First-principles data

compound & space group & method & result \\
\hline
S4 Si1 Y5 & I4/m & r²SCAN & abs. cross section per particle volume (small sphere in water, 400–700 nm) 20 μm²/μm³; abs. cross section per particle volume (small sphere in water, 700–1350 nm) 25 μm²/μm³ \\
CaNiRuGa2 & I-4m2 & r²SCAN & Ga 4p electron count per atom (filled states) 2.5; occupied Ga 4p band centre relative to E$_{F}$ -2.70 eV \\
C15H19NO & P-1 & r2SCAN+rVV10 & rigidity modulus 4.8 GPa; modulus of elasticity in tension 12.7 GPa; Poisson ratio (ν) 0.31; ρ$_{calc}$ 1.25 g/cm^3; bulk modulus 10.9 GPa; universal anisotropy factor A$_{U}$ 1.5 \\
F7 Pr1 Pt1 & P2$_{1}$/c & r²SCAN & elastic tensor component C$_{46}$ -20.6 GPa \\